Si2Cl6* → 2 SiCl3* on Si-terminated Mo3Si(110) with 3.0 CO/nm² preadsorbed, simulation cell of 1.35 nm² in the surface plane | r²SCAN+rVV10//rev-vdW-DF2 (remark: the same calculation in rev-vdW-DF2 missed its lab check on clean surfaces' barriers; any barrier to entering the layer is left out; DFT didn't follow the whole path) | E_TS relative to the gas-phase reactant: 0.27 eV
one Na atom on free-standing pristine graphene, at 4% biaxial tension | RPBE on r²SCAN+rVV10 geometries (remark: the same calculation in r2SCAN+rVV10 missed its lab check) | binding energy at the most stable site, relative to the free atom (positive = bound): 0.83 eV | energy of the transition state for crossing the sheet, with the free atom as zero: 11.32 eV
polar orthorhombic ZrO2 (space group Pca2_1) with 6.25% of the cations replaced by Sr and 12.5% by Nb, cell relaxed to zero stress, single Zr26Nb4Sr2O64 SQS, all units switched together via the tetragonal structure | r²SCAN+rVV10 (remark: this method missed its lab check; the tetragonal structure is distorted; real films switch at far lower fields) | intrinsic coercive field from the maximum slope of the switching path, forward: 7.2 MV/cm | intrinsic E_c from the steepest slope of the path (backward): 11.3 MV/cm
gaseous W(CO)4(PMe3), name: tetracarbonyl(trimethylphosphine)tungsten | ωB97X-D3(BJ) | minimum W–C distance between central atom and ligand: 1.929 Å | largest W–C separation between centre and ligand: 2.047 Å | W–P interatomic distance: 2.471 Å | smallest C–W–C bond angle: 89 ° | largest carbon–tungsten–carbon bond angle: 177 ° | smallest angle between W–C and W–P bonds at the same W atom: 89 °